{"compound": "CdBeTe2", "space_group": "I-42d", "system": "Te on Cd's site, in the growth that favours it most", "method": "r2SCAN+rVV10 with HSE06 band edges", "formation energy (E_F = E_g/2) [eV]": 1.56}
{"compound": "orthorhombic ZnGeN2", "system": "vacant nitrogen site, 4a position with (x, y, z) = (0.1, 0.14, 0.39)", "method": "r2SCAN with HSE06 band edges", "remark": "further charges may be stable", "PL FWHM (300 K, hole capture, initial charge 0) [eV]": 0.46}
{"compound": "K3Os(SO2)(CN)4·H2O", "space_group": "P-1", "system": "(0 1 0) slab, H-terminated, with OH (out of ONH), N (out of ONH) and KC beneath, from the bulk band edges", "method": "r2SCAN+rVV10", "E_vac − E_VBM [eV]": 5.48}
{"compound": "InAlBi2", "space_group": "I-42d", "system": "(1 1 0) slab, Bi-terminated, with InAl beneath", "method": "r2SCAN+rVV10", "scalar surface stress ½ Tr f (positive if tensile) [N/m]": 0.6}
{"compound": "Rh2MnSb", "space_group": "I4/mmm", "system": "(0 0 1) slab, terminated by a half-occupied layer of MnSb, with 2 Rh beneath", "method": "r2SCAN meta-GGA", "Mn surface-atom displacement along the outward normal, referenced to the slab center [Å]": -0.31, "Sb surface-atom displacement along the outward normal, referenced to the slab center [Å]": -0.26}
{"compound": "ZnSnP1.792As0.208", "space_group": "I-42d", "system": "random-alloy phase", "method": "r2SCAN+rVV10", "mean separation between nearest-neighbor zinc and arsenic atoms [Å]": 2.45, "mean separation between nearest-neighbor zinc and phosphorus atoms [Å]": 2.37, "mean separation between nearest-neighbor tin and arsenic atoms [Å]": 2.59, "mean separation between nearest-neighbor tin and phosphorus atoms [Å]": 2.52}
{"compound": "BaLa2ZnO5", "space_group": "I4/mcm", "system": "yttrium substituting for barium", "method": "r2SCAN with HSE06 band edges", "remark": "further charges may be stable", "unpaired electron number in the q = +1 state": 0.00, "unpaired electron number in the q = 0 state": 1}
{"compound": "Sc2CF2", "space_group": "P-3m1", "system": "vacant fluorine site, at the chemical potential limit most favorable to the defect", "method": "r2SCAN+rVV10 with HSE06 band edges", "formation energy (E_F = E_g/2) [eV]": -0.09}
{"compound": "orthorhombic CsCaI3", "space_group": "Pnma", "system": "(010) surface, ending in half a plane of CsI over I, from the bulk band edges", "method": "r2SCAN+rVV10", "E_vac − E_VBM [eV]": 5.96}
{"compound": "orthorhombic perovskite NaNiF3", "system": "(0 0 1) slab, terminated by 2 F, with F beneath, from the bulk band edges", "method": "r2SCAN+U", "conduction band minimum below the vacuum level [eV]": 2.38}
{"compound": "Mg4Sb2O9", "space_group": "P-3c1", "system": "Mg vacancy, site 4d at 1/3 2/3 0.31", "method": "HSE06 hybrid DFT", "(-1/-2) double acceptor level above the valence band [eV]": 1.68, "(-1/-2) double acceptor level below the conduction band [eV]": 3.15}
{"compound": "La3MgAlS7", "space_group": "P63", "system": "N on S's site, site 2b at 1/3 2/3 0.78", "method": "DD-RSH-CAM", "remark": "further charges may be stable", "(+1/0) donor level above the valence band [eV]": 0.25, "donor ionization energy (+1/0) [eV]": 3.50, "acceptor ionization energy (0/-1) [eV]": 0.46, "(0/-1) acceptor level below the conduction band [eV]": 3.29}